hexagonal AlN (aluminum nitride) in #186, threading screw dislocation (TSD), Burgers vector [0001], line along [0001], core structure: double 6 ring, with bonds between like atoms, dipole array with cores 19 Å apart / dielectric-dependent r2SCAN hybrid on r2SCAN geometries (remark: the same calculation in HSE06 missed its lab check) / topmost filled level measured from the top of the bulk valence band, at a bulk gap of 6.64 eV 3.04 eV / lowest unoccupied state above the bulk valence band maximum, for a bulk band gap of 6.64 eV 6.32 eV
cubic ZnTe (zinc telluride) in #216, 30-degree Shockley partial, b = 1/6⟨112⟩, ξ ∥ ⟨110⟩, (111) glide plane, most favourable core geometry identified, periodic array of dipoles with cores spaced 21 Å / r2SCAN (remark: the same calculation in HSE06 missed its lab check) / highest occupied electronic state of the two cores, referenced to the bulk valence band edge (bulk Eg = 1.8 eV) 0.44 eV / lowest unoccupied level relative to the bulk VBM (over both cores, bulk band gap 1.8 eV) 1.64 eV
cubic GaAs (gallium arsenide) in #216, full 60° dislocation, Burgers vector 1/2⟨110⟩, line along ⟨110⟩, glide plane (111), core structure: glide set, with a 5/7 ring and a single period, dipole array with cores 20 Å apart / dielectric-dependent r2SCAN hybrid on r2SCAN geometries (remark: the same calculation in HSE06 missed its lab check) / highest occupied electronic state of the two cores, referenced to the bulk valence band edge (bulk Eg = 1.37 eV) 0.17 eV / lowest unoccupied level relative to the bulk VBM (over both cores, bulk band gap 1.37 eV) 1.09 eV
SiC in P63mc, Frank partial of vacancy type, 4H polytype, Burgers vector 1/4[0001], line along ⟨11-20⟩, fault plane (0001), lowest core structure found, dipole array with cores 16 Å apart / dielectric-dependent r2SCAN hybrid on r2SCAN geometries (remark: the same calculation in HSE06 missed its lab check) / highest occupied electronic state of the two cores, referenced to the bulk valence band edge (bulk Eg = 3.51 eV) 0.59 eV / lowest unoccupied level relative to the bulk VBM (over both cores, bulk band gap 3.51 eV) 2.59 eV
cubic ZnSe (zinc selenide) in #216, perfect 0° (screw) dislocation, Burgers vector 1/2⟨110⟩, line along ⟨110⟩, core structure: shuffle set, in the middle of a six-membered ring, dipole array with cores 20 Å apart / HSE06 on r2SCAN geometries (remark: this method missed its lab check) / topmost filled level measured from the top of the bulk valence band, at a bulk gap of 2.42 eV 0.14 eV / lowest unoccupied state above the bulk valence band maximum, for a bulk band gap of 2.42 eV 2.26 eV
cubic BN in #216, Frank partial bounding an extrinsic stacking fault, (111) stacking fault bounded by 1/3⟨111⟩ partials running along ⟨110⟩, minimum-energy core found, arrayed dipoles with a core-to-core spacing of 12 Å / dielectric-dependent r2SCAN hybrid on r2SCAN geometries (remark: the same calculation in HSE06 missed its lab check; the cell has little or no gap, so it may not be converged) / highest occupied electronic state of the two cores, referenced to the bulk valence band edge (bulk Eg = 6.68 eV) 2.49 eV / lowest unoccupied level relative to the bulk VBM (over both cores, bulk band gap 6.68 eV) 4.26 eV
cubic BAs in #216, perfect 0° (screw) dislocation, Burgers vector 1/2⟨110⟩, line along ⟨110⟩, core structure: shuffle set, in the middle of a six-membered ring, dipole array with cores 17 Å apart / r2SCAN (remark: the same calculation in HSE06 missed its lab check) / topmost filled level measured from the top of the bulk valence band, at a bulk gap of 1.4 eV 0.15 eV / lowest unoccupied state above the bulk valence band maximum, for a bulk band gap of 1.4 eV 0.81 eV
BP in F-43m, perfect screw dislocation, Burgers vector 1/2⟨110⟩, line along ⟨110⟩, core structure: glide set, reconstructed with a double period, dipole array with cores 16 Å apart / dielectric-dependent r2SCAN hybrid on r2SCAN geometries (remark: the same calculation in HSE06 missed its lab check) / topmost filled level measured from the top of the bulk valence band, at a bulk gap of 2.0 eV 0.17 eV / lowest unoccupied state above the bulk valence band maximum, for a bulk band gap of 2.0 eV 1.70 eV
cubic InAs (indium arsenide) in #216, perfect 0° (screw) dislocation, 1/2⟨110⟩ dislocation, line along ⟨110⟩, most stable core structure found, dipole array with a core–core distance of 21 Å / r2SCAN (remark: the same calculation in HSE06 missed its lab check; a filled level lies in the conduction band, which a lone core would probably empty) / topmost filled level measured from the top of the bulk valence band, at a bulk gap of 0.08 eV 0.09 eV / lowest unoccupied state above the bulk valence band maximum, for a bulk band gap of 0.08 eV 0.22 eV
cubic InP (indium phosphide) in #216, 30-degree Shockley partial, Burgers vector 1/6⟨112⟩, line along ⟨110⟩, glide plane (111), core structure: glide set, with its core atoms paired along the line, dipole array with cores 20 Å apart / dielectric-dependent r2SCAN hybrid on r2SCAN geometries (remark: the same calculation in HSE06 missed its lab check) / highest occupied electronic state of the two cores, referenced to the bulk valence band edge (bulk Eg = 1.5 eV) 0.52 eV / lowest unoccupied level relative to the bulk VBM (over both cores, bulk band gap 1.5 eV) 1.46 eV
ZnS in F-43m, 90° Shockley partial, Burgers vector 1/6⟨112⟩, line along ⟨110⟩, glide plane (111), lowest core structure found, dipole array with cores 18 Å apart / HSE06 on r2SCAN geometries (remark: this method missed its lab check) / highest occupied electronic state of the two cores, referenced to the bulk valence band edge (bulk Eg = 3.38 eV) 1.71 eV / lowest unoccupied level relative to the bulk VBM (over both cores, bulk band gap 3.38 eV) 2.75 eV
hexagonal InN (indium nitride) in #186, a-type threading dislocation, Burgers vector 1/3⟨11-20⟩, line along [0001], glide plane (1-100), core structure: 5/7 ring, dipole array with cores 19 Å apart / r2SCAN (remark: the same calculation in HSE06 missed its lab check; the cell has little or no gap, so it may not be converged; bands overlap or are partly filled) / topmost filled level measured from the top of the bulk valence band, at a bulk gap of 0.08 eV 0.73 eV / lowest unoccupied state above the bulk valence band maximum, for a bulk band gap of 0.08 eV 0.80 eV